formula & case & theory & remark & W 4f7/2 binding energy (referenced to the Fermi level, calibrated to one measured line) [eV] & ΔBE(W 4f7/2) vs. the substrate peak [eV] \\
\hline
clean W(110) & surface W atom (bonded to 10 W, and to F of the adsorbate; 0.2 Å above the adsorbate-free surface's top heavy atom; one of 2 alike) beside reacted SF6 (split into FS (on W) and 5 × F (on W)), coverage 0.88 per nm² & RPBE ΔSCF on r²SCAN+rVV10 geometries & its lab check passed, but had no case like this; other products may be lower & 31.76 & 0.37 \\